Computed values

Compound & Space group & Theory & Energy spacing of the two uppermost valence bands [eV] \\
\hline
Rb3TlO2 & Pmmn & r2SCAN+rVV10 & 0.00 \\
C$_{26}$H$_{10}$F$_8$ & No. 2 & r2SCAN+rVV10 & 0.14 \\
aluminium niobate (AlNbO$_4$) & No. 12 & DFT (r2SCAN) & 0.09 \\
CsSbO3 & R-3 & DFT (r2SCAN) & 0.00 \\
MgNb$_2$Rh$_3$Bi$_3$ & No. 9 & DFT (r2SCAN) & 0.03 \\
Cs$_2$SiS$_3$ & No. 12 & r2SCAN+rVV10 & 0.00 \\
C20H26N4 & P-1 & r2SCAN+rVV10 & 0.15 \\
K$_4$Au$_3$I & No. 166 & DFT (r2SCAN) & 1.92 \\